## B2 cobalt aluminide (Pm-3m, cubic)
optB88-vdW results
remark: doubtful
electronic density of states near the Fermi level (within about 0.4 eV): 0.448 states/eV per atom